DFT results

* Si(100)-(2×1), with one F on each dimer atom, surface Si atom (bonded to 3 Si, and to C of the adsorbate; 1.5 Å below the adsorbate-free surface's top heavy atom) beside reacted AlMe3 (split into C2H6AlF (with F from the slab, on F) and CH3 (on Si)), coverage 0.85 per nm²: HSE06 ΔSCF on r2SCAN+rVV10 geometries (remark: its lab check passed, but had no case like this; other products may be lower) core-level Si 2p3/2 binding energy (from the vacuum level of the adsorbate-free surface, calibrated to one measured line) 105.84 eV, core-level Si 2p3/2 binding-energy shift (relative to the substrate's own line) 0.12 eV
* bare β-Si3N4(0001), surface Si atom (bonded to 3 N, and to Cl of the adsorbate; 0.3 Å below the adsorbate-free surface's top heavy atom; Si-N 1.61 to 1.77 Å, Si-adsorbate Cl 2.30 Å) beside intact adsorbed AlCl3, coverage 0.67 per nm²: PBEsol ΔSCF on r2SCAN+rVV10 geometries (remark: its lab check passed, but had no case like this; the surface is metastable, as it has a lower form; at best metastable, as a reacted form is lower) core-level Si 2p3/2 binding energy (from the vacuum level of the adsorbate-free surface, calibrated to one measured line) 107.19 eV, core-level Si 2p3/2 binding-energy shift (relative to the substrate's own line) 0.47 eV
* α-cristobalite SiO2(101) with 4.9 NH2 per nm²: PBEsol ΔSCF on r2SCAN+rVV10 geometries (remark: its lab check passed, but had no case like this; one of several forms of this termination; the surface is metastable, as it has a lower form) core-level Si 2p3/2 binding energy (interior line, about 4 Å deep, from the vacuum level, calibrated to one measured line) 106.80 eV, core-level O 1s binding energy (interior line, about 4 Å deep, from the vacuum level, calibrated to one measured line) 536.35 eV
* pristine C54 TiSi$_{2}$(001), surface Si atom (bonded to 2 Si and 4 Ti, and to C of the adsorbate; 0.1 Å above the adsorbate-free surface's top heavy atom; one of 2 alike) beside intact adsorbed hexafluorobutadiene, coverage 0.64 per nm²: PBEsol ΔSCF on r2SCAN+rVV10 geometries (remark: its lab check passed, but had no case like this; the thin slab distorts; the surface is metastable, as it has a lower form; at best metastable, as a reacted form is lower) core-level Si 2p3/2 binding energy (from the Fermi level, calibrated to one measured line) 99.59 eV, core-level Si 2p3/2 binding-energy shift (relative to the substrate's own line) 0.43 eV
* 0.25 ML O(fcc)/Ir(111)-(2×2), Si atom (bonded to 2 F, and to O and Ir of the surface) of intact adsorbed SiF2, coverage 0.98 per nm²: RPBE ΔSCF on r2SCAN+rVV10 geometries (remark: its lab check passed, but had no case like this; a bond of the surface opens) core-level Si 2p3/2 binding energy (from the Fermi level, calibrated to one measured line) 100.52 eV
* adsorbate-free cubic-phase TaN(100) with structural distortion, Si atom (bonded to N of the surface) of reacted SiH4 (split into SiH2 (on N and Ta) and 2 × H (on Ta)), coverage 0.65 per nm²: PBEsol ΔSCF on r2SCAN+rVV10 geometries (remark: its lab check passed, but had no case like this; the thin slab distorts; the surface is metastable, as it has a lower form; the slab is probably too thin, so it may be 0.4 eV off; other products may be lower) core-level Si 2p3/2 binding energy (from the Fermi level, calibrated to one measured line) 100.84 eV
* bare CoSi2(111), ending in a Si-Co-Si trilayer, surface Si atom (bonded to 3 Co and 2 Si, and to Al of the adsorbate; level with the adsorbate-free surface's top heavy atom; one of 3 alike) beside reacted AlMe3 (split into CH3Al (on Co and Si) and 2 × CH3 (on Si)), coverage 0.91 per nm²: r2SCAN ΔSCF on r2SCAN+rVV10 geometries (remark: its lab check passed, but had no case like this; other products may be lower) core-level Si 2p3/2 binding energy (from the Fermi level, calibrated to one measured line) 98.71 eV, core-level Si 2p3/2 binding-energy shift (relative to the substrate's own line) -0.67 eV, initial-state part of the Si 2p3/2 shift (relative to the substrate's own line) -0.49 eV, final-state (screening) part of the Si 2p3/2 shift (relative to the substrate's own line) -0.18 eV
* clean NiSi(010) surface (indexed in Pnma with b as the shortest axis), surface Si atom (bonded to 4 Ni and Si, and to O of the adsorbate; 0.1 Å above the adsorbate-free surface's top heavy atom) beside intact adsorbed O2, coverage 0.89 per nm²: RPBE ΔSCF on r2SCAN+rVV10 geometries (remark: its lab check passed, but had no case like this; the thin slab distorts; the surface is metastable, as it has a lower form; at best metastable, as a reacted form is lower) core-level Si 2p3/2 binding energy (from the Fermi level, calibrated to one measured line) 99.74 eV, core-level Si 2p3/2 binding-energy shift (relative to the substrate's own line) 0.06 eV
* clean monoclinic ZrO$_{2}$($\bar{1}$11) surface, Si atom (bonded to N and 3 C) of intact adsorbed SiMe3(NMe2), coverage 0.75 per nm²: r2SCAN ΔSCF on r2SCAN+rVV10 geometries (remark: its lab check passed, but had no case like this) core-level Si 2p3/2 binding energy (from the vacuum level of the adsorbate-free surface, calibrated to one measured line) 106.11 eV
* bare TiN (100) substrate, Si atom (in C3H7Cl2Si; bonded to C and 2 Cl, and to Ti of the surface) of reacted Si(nPr)Cl3 (split into C3H7Cl2Si (on Ti) and Cl (on Ti)), coverage 0.86 per nm²: r2SCAN ΔSCF on r2SCAN+rVV10 geometries (remark: its lab check passed, but had no case like this; other products may be lower) core-level Si 2p3/2 binding energy (from the Fermi level, calibrated to one measured line) 101.14 eV
* bare NiAl (110) substrate, Si atom (bonded to 3 H, and to 2 Ni of the surface) of intact adsorbed SiH3, coverage 1.08 per nm²: r2SCAN ΔSCF on r2SCAN+rVV10 geometries (remark: its lab check passed, but had no case like this) core-level Si 2p3/2 binding energy (from the Fermi level, calibrated to one measured line) 99.67 eV
* Mo(110), with half a layer of O in threefold hollows (2×1), Si atom (in SiH2; bonded to 2 H, and to 2 O of the surface) of reacted SiH2I2 (split into SiH2 (on O) and 2 × I (on Mo)), coverage 0.89 per nm²: RPBE ΔSCF on r2SCAN+rVV10 geometries (remark: its lab check passed, but had no case like this; other products may be lower) core-level Si 2p3/2 binding energy (from the Fermi level, calibrated to one measured line) 101.79 eV
* adsorbate-free Cu(111), Si atom (in C2H6Si; bonded to 2 C, and to 3 Cu of the surface) of the adsorbed product of the step SiMe3* → SiMe2* + Me* (earlier: SiMe3(NMe2) dissociates at its bond to NMe2), coverage 1.14 per nm²: r2SCAN ΔSCF on r2SCAN+rVV10 geometries (remark: its lab check passed, but had no case like this; the product may have lower forms) core-level Si 2p3/2 binding energy (from the Fermi level, calibrated to one measured line) 99.15 eV
* clean α-Al$_{2}$O$_{3}$(0001) surface, Si atom (in H8NSi3; bonded to 3 H and N; one of 2 alike) of reacted trisilylamine (split into H8NSi3 (on Al and O) and H (on Al)), coverage 0.73 per nm²: PBEsol ΔSCF on r2SCAN+rVV10 geometries (remark: its lab check passed, but had no case like this; other products may be lower) core-level Si 2p3/2 binding energy (from the vacuum level of the adsorbate-free surface, calibrated to one measured line) 105.63 eV
* pristine Si$_{0.5}$Ge$_{0.5}$(100) with buckled dimers in a p(2×2) arrangement, surface Si atom (bonded to Si and 2 Ge, and to C of the adsorbate; 0.5 Å below the adsorbate-free surface's top heavy atom) beside reacted AlMe3 (split into C2H6Al (on Ge and Si) and CH3 (on Si)), coverage 0.82 per nm²: r2SCAN ΔSCF on r2SCAN+rVV10 geometries (remark: its lab check passed, but had no case like this; one random arrangement of the alloy; other products may be lower) core-level Si 2p3/2 binding energy (from the vacuum level of the adsorbate-free surface, calibrated to one measured line) 104.74 eV, core-level Si 2p3/2 binding-energy shift (relative to the substrate's own line) 0.53 eV, initial-state part of the Si 2p3/2 shift (relative to the substrate's own line) 0.44 eV, final-state (screening) part of the Si 2p3/2 shift (relative to the substrate's own line) 0.09 eV
* Ru(0001) surface with a 1/4 ML p(2×2) oxygen adlayer in hcp hollow sites, Si atom (bonded to 3 Cl and Si, and to O and Ru of the surface) of intact adsorbed Si2Cl6, coverage 0.99 per nm²: PBEsol ΔSCF on r2SCAN+rVV10 geometries (remark: its lab check passed, but had no case like this; at best metastable, as a reacted form is lower) core-level Si 2p3/2 binding energy (from the Fermi level, calibrated to one measured line) 101.33 eV